Calculated properties

1. KInS<sub>2</sub> (C2/c): rev-vdW-DF2 E<sub>form</sub> -1.00 eV/atom
2. L12 PtCu<sub>3</sub>: BEEF-vdW a-axis lattice constant 3.761 angstrom; vs measured: a = 3.68 Å (cP4)